Computed values

The recoil ejection of H2O from the surface of hydroxylated monoclinic HfO2(-111), with 2.3 terminal OH and 2.3 bridging OH per nm², then modified (added HF: 6.1 per nm²) (kick along the outward normal to the group H2O as a whole, which has no covalent bonds to the surface and whose O is outermost, 1.31 nm² cell at 0 K) was studied in r2SCAN, where its mean O-H bond length within the group (before the kick) equals 0.97 Å, its O-H distance at its nearest contact with the surface (before the kick) equals 1.58 Å, its total Bader charge of the group (before the kick) equals 0.05 e and its Bader charge of the kicked O (before the kick) equals -1.30 e.
The O atom (of those within 4 Å) whose 1s level changes most at an O vacancy holding one H (charge +1) in amorphous oxide of In and Zn in the atomic ratio 1:1 was studied in LAK on r²SCAN geometries (remark: such values missed their lab check; a learned potential made the glass; some sites aren't minima in HSE06; some sites include a lasting rearrangement of the glass), where its size of the quadrupole coupling C_Q of ¹⁷O (mean over the 3 sites where it's bonded to 1 In and 3 Zn) equals 2.51 MHz.
An ordered alloy with Be substituting for 1 of 16 Ge atoms in Ge (germanium) in Fd-3m (neutral Ge<sub>15</sub>Be supercell, space group R3m, uniaxial tension along [111], all other stress components relaxed) was studied in r2SCAN, where its true tensile stress (at 15% tensile strain) equals 14.0 GPa, its true tensile stress (at 17.5% tensile strain) equals 15.1 GPa, its true tensile stress (at 20% tensile strain) equals 15.8 GPa, its true tensile stress (at 21.1% tensile strain) equals 15.8 GPa, its true tensile stress (at 22.5% tensile strain) equals 15.7 GPa and its true tensile stress (at 25% tensile strain) equals 8.21 GPa.
gaseous 1-C4H8 (name: 1-butene) was studied in G0W0@ωB97X-D3(BJ)//ωB97X-D3(BJ), where its binding energy of occupied level 7 (counted from the highest, with levels of like energy grouped) equals 15.7 eV, its binding energy of occupied level 8 (counted from the highest, with levels of like energy grouped) equals 16.4 eV and its binding energy of occupied level 9 (counted from the highest, with levels of like energy grouped) equals 18.3 eV.